Within r2SCAN meta-GGA, In_Au^× in AuInSb (space group F-43m) (relative to the pure elements, supercell of 48 atoms) is found to have an energy of formation of 0.65 eV.

Within HSE06 hybrid DFT, the (111) face of In2Mg6N (space group Fm-3m) (20.4 Å thick film) is found to have a calculated bandgap energy of 0.00 eV.

The (100) surface of CaTiF6 (space group C2/m) (12.3 Å film) was studied in HSEsol, where its calculated minimum vertical band gap equals 6.778 eV.

Al2Co3Mo3 (space group R32) was studied in MACE-MPA-0 (machine-learned potential) (remark: without LO-TO splitting), where its highest-frequency Γ mode without LO–TO splitting equals 294 cm⁻¹.

Within HSE06 hybrid DFT, Cu_Zn in Hg3S2Se2Zn (space group Cmm2) (1/4 substitution) (remark: doubtful: it includes the strain energy of another functional's geometry) is found to have a ΔE_sub of 1.94 eV.

Within DFT (PBEsol), Cl3CsK2 (space group Immm) is found to have a bulk modulus B0 of 16 GPa.

The (110) face of GaRu2V2 (space group Cmcm) (5.9 Å thick film) was studied in DFT (PBEsol), where its DOS within ~0.2 eV of EF equals 0.883 states/eV per atom.

Pt_Ge in Ge3Y5 (space group P63/mcm) (1/12 substitution) was studied in r2SCAN meta-GGA, where its DOS within ~0.4 eV of EF equals 0.594 states/eV per atom.